Simulation summary

We ran MACE-MPA-0+D3(BJ) (machine-learned potential) on Ga₃P₂As [Imm2] and found that its formation energy from the elements is -0.4 eV/atom.

When TaNbRu₂ [P4/mmm] is calculated with PET-OMat-S (machine-learned potential), the formation energy from the elements is -0.3 eV/atom.

When Hf2Sn2SeS7 [P1] is calculated with LDA (remark: doubtful: it includes the strain energy of another functional's geometry), the formation energy from the elements is -1.0 eV/atom.

We ran LDA on Y₂ScAlN₄ [R3m] (remark: doubtful: it includes the strain energy of another functional's geometry) and found that its formation energy from the elements is -2.1 eV/atom.

We ran PBE on SnPtS₄ [C2/m] (remark: doubtful: it includes the strain energy of another functional's geometry) and found that its formation energy from the elements is -0.4 eV/atom.

We ran MACE-MPA-0 (machine-learned potential) on KAgLi2Ta2Nb2O12 [R3] and found that its formation energy from the elements is -2.5 eV/atom.

We ran SevenNet-0 (machine-learned potential) on Y₂GeSiO₇ [Cm] and found that its formation energy from the elements is -2.9 eV/atom.

When Cs3RbAs4O8 [Pm] is calculated with PBEsol, the formation energy from the elements is -1.5 eV/atom.

When magnesium metagermanate (MgGeO₃) [R32] is calculated with PBEsol, the formation energy from the elements is -2.2 eV/atom. Experimentally, MgGeO3 (phase not stated) has a formation enthalpy of -1208.3 kJ/mol (298 K).

When Ta₃Nb₃Fe₇ [R3m] is calculated with PBEsol, the formation energy from the elements is -0.2 eV/atom.

We ran r2SCAN+SOC on TaNbN₂ [P6̄m2] and found that its formation energy from the elements is -1.3 eV/atom.

We ran PBEsol on Pb₄GeSeTe₄ [R3m] and found that its formation energy from the elements is -0.3 eV/atom.